Calculated properties

We ran DD-PBE0 on Cl on O's site in amorphous In-Ga oxide (In:Ga = 3:1) (mean over sites) (remark: a learned potential made the glass; not checked against measurements) and found that its energy of reaction of ½Cl2 with the oxygen vacancy of charge +2 to give a filled site of charge +1 (Fermi level at the bottom of the conduction band, negative if energetically favourable) is -1.39 eV.

We ran DD-PBE0 on the F dopant at the O site of amorphous Ga-Zn-O with cation ratio Ga:Zn = 5:1 (mean over sites) (remark: a learned potential made the glass; not checked against measurements; the sites that gave a value needn't be typical) and found that its energy of reaction of ½F2 with the oxygen vacancy of charge 0 to give a filled site of charge +1 (Fermi level at the bottom of the conduction band, negative if energetically favourable) is -3.22 eV and its energy of reaction of ½F2 with the oxygen vacancy of charge +2 to give a filled site of charge +1 (Fermi level at the bottom of the conduction band, negative if energetically favourable) is -5.83 eV.

When the F dopant at the O site of amorphous In-Zn-O with cation ratio In:Zn = 1:5 (at an O site originally bonded to Zn at 1.96 Å, Zn at 1.99 Å, Zn at 2.01 Å, Zn at 2.09 Å) is calculated with HISS (remark: a learned potential made the glass; not checked against measurements; one site in one model; includes a lasting rearrangement of the glass), the energy of reaction of ½F2 with the oxygen vacancy of charge 0 to give a filled site of charge +1 (Fermi level at the bottom of the conduction band, negative if energetically favourable) is -5.21 eV and the energy of reaction of ½F2 with the oxygen vacancy of charge +2 to give a filled site of charge +1 (Fermi level at the bottom of the conduction band, negative if energetically favourable) is -5.17 eV.